Simulation summary

Task: estimate the BLYP result for a neutral Zn vacancy in chalcopyrite ZnGeP2 (I-42d) (32-atom cell, from the pure elements) (remark: doubtful: it includes the strain energy of another functional's geometry).
Answer: formation enthalpy 2.31 eV

Task: estimate the MACE-MPA-0 (machine-learned potential) result for a neutral missing oxygen atom (VO) (site 3 of 6) in ordered In₀.₅Ga₁.₅O₃ (#8) (30-atom cell, from the pure elements).
Answer: formation enthalpy 4.61 eV

Task: estimate the WC result for a neutral missing aluminum atom (VAl) (site 4 of 10) in ordered AlSb₀.₅P₀.₁As₀.₄ (#1) (40-atom cell, from the pure elements) (remark: doubtful: it includes the strain energy of another functional's geometry).
Answer: formation enthalpy 2.86 eV

Q: What does DFT (PBEsol) give for a neutral missing arsenic atom (VAs) in Ca₂AsH (#123) (32-atom cell, from the pure elements)?
A: The formation enthalpy is 3.61 eV.

Task: estimate the MACE-MPA-0 (machine-learned potential) result for a neutral O vacancy (next to 1 Ti) in HfGeZrTiO8 (C2) (24-atom cell, from the pure elements).
Answer: formation enthalpy 5.14 eV

Q: What does rVV10 give for a neutral missing selenium atom (VSe) (site 1 of 4) in PtMo₃Se₈ (#25) (24-atom cell, from the pure elements)?
A: The formation enthalpy is 1.27 eV.

Q: What does DFT (PBE) give for a neutral S interstitial in 1T-NbS2 (P-3m1) (under +1% of biaxial strain in the (0001) plane, 27-atom cell, Nb-rich) (remark: doubtful: it includes the strain energy of another functional's geometry)?
A: The formation enthalpy is 4.54 eV.

Q: What does optB88-vdW give for a neutral missing molybdenum atom (VMo) (site 1 of 2) in TaWMo₂Se₈ (#25) (24-atom cell, from the pure elements) (remark: doubtful: it includes the strain energy of another functional's geometry)?
A: The formation enthalpy is 3.35 eV.

Q: What does PET-OMat-S (machine-learned potential) give for a neutral missing calcium atom (VCa) in Ca₂Pt₃O₈ (#166) (26-atom cell, from the pure elements)?
A: The formation enthalpy is 7.79 eV.

Task: estimate the DFT (PBE) result for a neutral missing titanium atom (VTi) in ordered BaZr₀.₅Ti₀.₅O₃ (#225) (40-atom cell, from the pure elements) (remark: doubtful: it includes the strain energy of another functional's geometry).
Answer: formation enthalpy 14.86 eV

Q: What does optB88-vdW give for a neutral selenium antisite on the tin site (SeSn) (next to 4 S and 2 Se) in ordered SnSe₀.₅S₁.₅ (#164) (36-atom cell, from the pure elements) (remark: doubtful: it includes the strain energy of another functional's geometry)?
A: The formation enthalpy is 1.89 eV.

Q: What does MACE-MPA-0 (machine-learned potential) give for a neutral missing oxygen atom (VO) (site 4 of 8) in Ga₂Al₂GeO₈ (#8) (26-atom cell, from the pure elements)?
A: The formation enthalpy is 5.50 eV.

Q: What does DFT (PBEsol) give for a neutral hydrogen interstitial defect (Hᵢ) in ruthenium (#225) (27-atom cell, from the pure elements)?
A: The formation enthalpy is -0.06 eV.

Task: estimate the PBE+D3(BJ) result for a neutral selenium antisite on the sulfur site (SeS) (site 4 of 4) in ordered MoSSe₀.₇₅Te₀.₂₅ (#156) (36-atom cell, from the pure elements).
Answer: formation enthalpy 0.44 eV

Task: estimate the DFT (PBEsol) result for a neutral missing germanium atom (VGe) in ordered Ge₁.₅Si₁.₅N₄ (#146) (28-atom cell, from the pure elements) (remark: doubtful: it includes the strain energy of another functional's geometry).
Answer: formation enthalpy 8.54 eV

Task: estimate the PBEsol+D3(BJ) result for a neutral missing oxygen atom (VO) (next to 2 Ge and 1 Si) in ordered Ge₀.₅Si₀.₅O₂ (#113) (24-atom cell, from the pure elements) (remark: doubtful: it includes the strain energy of another functional's geometry).
Answer: formation enthalpy 4.94 eV